Calculated properties

We ran r2SCAN on HSE06 geometries on an Al-on-Si substitution in 4H-SiC (4H polytype, charge 0, spin 1/2, on the hexagonal site of Si, about C1 symmetry, nucleus: C with 3 Si at 1.85 to 1.86 Å and 1 Al at 2.01 Å, with the most spin) (remark: the cell is far too small for this state; sensitive to the k-mesh) and found that its Voronoi spin population of the atom is 0.083 electrons. When the complex formed by a Sn-on-Hf substitution and H in an interstitial position in monoclinic HfO2 (charge 0, spin 1/2, about C1 symmetry, nucleus: Sn with 6 O at 2.05 to 2.34 Å, part of the defect and with the most spin) is calculated with DFT-HSE06 (remark: this charge is never the stable one), the Voronoi spin population of the atom is 0.416 electrons, the site-projected net spin of s character (PAW sphere) is 0.536 electrons, the p-projected spin magnetization within the atom's PAW sphere is 0.041 electrons, the N_d↑ − N_d↓ in the atom's PAW sphere is -0.002 electrons and the f-orbital spin population in the atom's PAW sphere is 0.002 electrons. When Fe in an interstitial position in diamond cubic Si (charge +1, spin 3/2, about C3v symmetry, nucleus: Si with 4 Si at 2.36 to 2.42 Å and 1 Fe at 2.70 Å, 2.7 Å from the atom with the most spin, mean of 3 alike) is calculated with DD-PBE0 on HSE06 geometries, the Voronoi spin population of the atom is 0.022 electrons. When the complex formed by a F-on-O substitution and a missing O atom in HfZrO4 [#7] (polar orthorhombic phase, Hf and Zr in alternate (001) planes, charge 0, spin 1/2, on the O site with 2 Hf and 1 Zr at a mean 2.11 Å and the O site with 2 Hf and 2 Zr at a mean 2.19 Å, about C1 symmetry, nucleus: Zr with 7 O at 2.03 to 2.30 Å, 3.56 Å from the atom with the most spin) is calculated with PBEsol on HSE06 geometries, the Voronoi spin population of the atom is 0.007 electrons. We ran DFT-HSE06 on C in an interstitial position in zinc-blende SiGe [#216] (an ordered alloy, charge +1, spin 1/2, about C2v symmetry, nucleus: Si with 4 Ge at 2.38 to 2.40 Å, 5.39 Å from the atom with the most spin, mean of 4 alike) (remark: sensitive to the k-mesh) and found that its Voronoi spin population of the atom is 0.013 electrons, its site-projected net spin of s character (PAW sphere) is 0.001 electrons and its p-projected spin magnetization within the atom's PAW sphere is 0.005 electrons. We ran PBEsol on HSE06 geometries on the complex formed by H in an interstitial position and H in an interstitial position in monoclinic ZrO2 [#14] (charge +1, spin 1/2, about C1 symmetry, nucleus: Zr with 7 O at 2.05 to 2.29 Å, 3.32 Å from the atom with the most spin) (remark: this charge is never the stable one) and found that its Voronoi spin population of the atom is 0.051 electrons. When the complex formed by a F-on-O substitution and a missing Sn atom in rutile SnO2 (charge -2, spin 1/2, about C1 symmetry, nucleus: Sn with 6 O at 2.02 to 2.08 Å, 2.07 Å from the atom with the most spin) is calculated with PBEsol on HSE06 geometries, the Voronoi spin population of the atom is -0.006 electrons. When the complex formed by a missing O atom and a missing O atom in hexagonal La2O3 (charge -3, spin 3/2, on the O site with 4 La at a mean 2.39 Å and the O site with 4 La at a mean 2.39 Å, about C2h symmetry, nucleus: La with 6 O at 2.37 to 2.84 Å, 3.72 Å from the atom with the most spin, mean of 4 alike) is calculated with DD-PBE0 on HSE06 geometries (remark: the ground state is unsure), the Voronoi spin population of the atom is 0.160 electrons.